DFT results

r2SCAN predicts that CaLaPtCu [Amm2] has a permittivity at 633 nm (ε1) of -1.8 and a permittivity at 633 nm (ε2) of 12.
r2SCAN predicts that Ca3MgGa [Pm-3m] has a permittivity at 633 nm (ε1) of -6.4 and a permittivity at 633 nm (ε2) of 6.2.
r2SCAN gives ZrRhIrGa [I-4m2] a permittivity at 633 nm (ε1) of 16 and a permittivity at 633 nm (ε2) of 18.
r2SCAN gives Zr10Ir3Pt3 [P-62m] a permittivity at 633 nm (ε1) of 2.1 and a permittivity at 633 nm (ε2) of 25.
r2SCAN gives ScZr2ZnO [P4/mmm] a permittivity at 633 nm (ε1) of 3.9 and a permittivity at 633 nm (ε2) of 20.
r2SCAN gives YRuRhGe2 [I-4m2] a permittivity at 633 nm (ε1) of 3.4 and a permittivity at 633 nm (ε2) of 18.
r2SCAN gives Sc4SiAsS2 [P2/m] a permittivity at 633 nm (ε1) of 6.0 and a permittivity at 633 nm (ε2) of 12.
r2SCAN predicts that CuPtS2 [Pmna] has a permittivity at 633 nm (ε1) of 11 and a permittivity at 633 nm (ε2) of 8.2.
r2SCAN predicts that BaNiPdAs2 [I-4m2] has a permittivity at 633 nm (ε1) of -0.08 and a permittivity at 633 nm (ε2) of 5.7.
r2SCAN predicts that Ca4Au9Al13 [P-6m2] has a permittivity at 633 nm (ε1) of -12 and a permittivity at 633 nm (ε2) of 12.
r2SCAN predicts that Ba2MgGa3Al4 [P-4m2] has a permittivity at 633 nm (ε1) of 3.5 and a permittivity at 633 nm (ε2) of 31.
r2SCAN predicts that Sr2ZrPt7Ge3 [I-4m2] has a permittivity at 633 nm (ε1) of 0.34 and a permittivity at 633 nm (ε2) of 25.
r2SCAN predicts that LaCo2P2 [P4/nmm] has a permittivity at 633 nm (ε1) of 4.4 and a permittivity at 633 nm (ε2) of 15.
r2SCAN predicts that Nb (niobium) [P63/mmc] has a permittivity at 633 nm (ε1) of 0.38 and a permittivity at 633 nm (ε2) of 39.
r2SCAN gives Ho3Rh9Sn3Si2 [P-62m] a permittivity at 633 nm (ε1) of 1.1 and a permittivity at 633 nm (ε2) of 21.
r2SCAN predicts that LaHf2CuP4 [Cmcm] has a permittivity at 633 nm (ε1) of 17 and a permittivity at 633 nm (ε2) of 20.